DFT results

With RPBE on r²SCAN+rVV10 geometries, we obtain for Mn on free-standing 1L h-BN with a V_B under +6% biaxial strain (tensile) (remark: not checked against measurements) a penetration barrier through the sheet from the landing site of 0.03 eV. Calculations on an isolated pair of neutral S and Sc atoms (lowest electronic state found, classical scattering by the repulsive part of the potential, by centre-of-mass energy) with scalar-relativistic CCSD(T) (remark: not checked against measurements; less sure, as one determinant describes the pair poorly) yield a diffusion cross section at 100 eV of 3.30 Å², a diffusion cross section at 300 eV of 1.95 Å², a diffusion cross section at 1000 eV of 0.878 Å² and a diffusion cross section at 3000 eV of 0.384 Å². With DFT-HSE06, we obtain for an adatom of K on free-standing monolayer 1T-PtSe2 a charge state with the lowest formation energy at midgap E_F of 1 e, an upper limit of the stable charge-state range of 1 e and a lowest accessible stable charge state q of 0.00 e. Calculations on removal of one neutral chlorine atom from gaseous CoFCl⁻ to leave CoF⁻ with ωB97M-V//ωB97X-D3(BJ) (remark: not checked against measurements) yield a dissociation energy D_0 of 5.15 eV. With RPBE//r²SCAN+rVV10, we obtain for the etch step (*Si)SiH3 + *Ge-H → *Si + *Ge + SiH4(g) (SiH4 leaving, with a neighbour's H; once the site has reacted with 2 H2) on Si0.5Ge0.5(100)-(2×1), with one H on each dimer atom (at the Si that starts bonded to H at 1.48, H at 1.48, H at 1.49 and Si at 2.35 Å, whose 2.35 Å bond breaks, 1.22 nm² cell) (remark: r2SCAN+rVV10 missed its lab check on barriers; one random arrangement of the alloy) an activation energy of 1.31 eV. Calculations on the gas-phase reaction Al(CH3)Br2 → AlBr + CH3Br with r²SCAN-D4//PBE0-D3(BJ) (remark: the same calculation in ωB97M-V missed its lab check on main-group barriers; the program warned about an electronic state) yield a one-step enthalpy of activation, 298 K of 396.8 kJ/mol. With rev-vdW-DF2, we obtain for Ru(0001) with adsorbed RuCl₂(CO)₃ (remark: this method missed its lab check; some starts fell apart, so it may be short-lived) a binding energy to the surface (negative if bound) of -4.84 eV and a ΔE_f (vs. Ru(s), CH₄(g), H₂O(g), HCl(g), H₂(g)) of 1.19 eV. Calculations on I_ad on the Si-terminated surface of (210)-oriented HfSi (cell edges b < c < a) with RPBE//rev-vdW-DF2 (remark: the same calculation in rev-vdW-DF2 missed its lab check on binding energies) yield a ΔG_ads (harmonic approximation, 200 °C, 10 Pa) of -1.49 eV, a ΔG_ads (harmonic approximation, 300 °C, 10 Pa) of -1.29 eV and a ΔG_ads (harmonic approximation, 400 °C, 10 Pa) of -1.08 eV.